First-principles data

crystal  symmetry  theory  optical reflectivity R at 450 nm [%]  optical reflectivity R at 550 nm [%]  optical reflectivity R at 633 nm [%]  optical reflectivity R at 650 nm [%]
NiSbTe$_{3}$  C2/m, #12  r2SCAN+rVV10  57  57  57  57
La2Pt4InSn  P-3m1  DFT (r2SCAN)  42  39  53  56